DFT results

r2SCAN with HSE06 band edges predicts that a sulfur-site vacancy in chalcopyrite GaAgS2 in No. 122 (in the growth environment that most promotes this defect) has a defect formation enthalpy with the Fermi energy at midgap of 1.56 eV. r2SCAN+rVV10 with HSE06 band edges predicts that hydrogen in an interstitial position in SnMg2SiAs4 in No. 82 (in the growth environment that most promotes this defect) (remark: further charges may be stable) has a defect formation enthalpy with the Fermi energy at midgap of 1.65 eV. r2SCAN with HSE06 band edges predicts that a nickel-for-aluminum substitution in AlHg2AgS4 in No. 121 (in the growth environment that most promotes this defect) (remark: further charges may be stable) has a defect formation enthalpy with the Fermi energy at midgap of 0.75 eV. r2SCAN with HSE06 band edges gives lithium in an interstitial position in rock salt CaS (in the growth environment that most promotes this defect) a defect formation enthalpy with the Fermi energy at midgap of -0.21 eV. r2SCAN with HSE06 band edges predicts that an antimony-site vacancy in ScCa2SbO6 in No. 14 (in the growth environment that most promotes this defect) (remark: further charges may be stable) has a defect formation enthalpy with the Fermi energy at midgap of 5.29 eV. r2SCAN+rVV10 with HSE06 band edges gives C on As's site in Ba2Sr3As4 in P21/c (site 4e at 0.0 0.11 0.61, in the growth that favours it most) a defect formation enthalpy with the Fermi energy at midgap of 3.40 eV. r2SCAN with HSE06 band edges predicts that a lead-for-bismuth substitution in Ba3Bi2P4O16 in No. 15 (in the growth environment that most promotes this defect) has a defect formation enthalpy with the Fermi energy at midgap of -0.42 eV. r2SCAN+rVV10 with HSE06 band edges predicts that a sulfur-site vacancy in SnS2 in No. 166 (6c site (0, 0, 0.14), most favorable growth conditions for this defect) (remark: further charges may be stable) has a defect formation enthalpy with the Fermi energy at midgap of 1.19 eV.